tetragonal Au2WS4 in P-42m, no. 111, atomically thin sheet, 3 layers
functional: PBE+D3(BJ)
EA: 4.26 eV

hcp cobalt in P63/mmc, no. 194
functional: PBEsol
a-axis lattice constant: 2.458 Å
c: 3.967 Å
mass density: 9.430 g/cm³
average nearest-neighbor distance: 2.439 Å
smallest interatomic separation: 2.439 Å
expt.: a = 2.51, c = 4.07 Å (hcp), density = 8.9 g/cm³ (α, hexagonal)